InAsS3 [Pnma], Se on As's site by HSE06 → (+1/0) thermodynamic transition level above the valence band edge 0.80 eV, (+1/0) thermodynamic transition level below the conduction band edge 0.86 eV, (0/-1) thermodynamic transition level above the valence band edge 0.92 eV, (0/-1) thermodynamic transition level below the conduction band edge 0.74 eV